First-principles data

optB88-vdW//rev-vdW-DF2 run on hydrogen loss from adsorbed CH2 (CH2* → CH* + H*) on the Ni/Si-terminated NiSi(010) slab with bulk axes b < a < c (remark: the same calculation in rev-vdW-DF2 missed its lab check) finished: E_a from the adsorbed reactant = 0.90 eV
rev-vdW-DF2 run on reaction Co(iPr-amd)2* → Co(iPr-amd)* + iPr-amd* on Al/Co-terminated CoAl(110), iPr-amd: N,N'-diisopropylacetamidinate (remark: this method missed its lab check; the program warned about an electronic state; the saddle has no imaginary mode on a rigid slab; DFT didn't follow the whole path) finished: E_a from the adsorbed reactant = 0.62 eV